Calculated properties

C6H3B3F9K3(001) in P-1, F termination above F and B, from the bulk band edges
functional: r2SCAN+rVV10
VBM depth below vacuum: 6.90 eV

Mg1 Nb2 S4(100) in Pnnm, a half layer of MgNb2 termination above 2 S, 2 S, MgNb2 and 2 S, from the bulk band edges
functional: DFT-r2SCAN
VBM depth below vacuum: 4.07 eV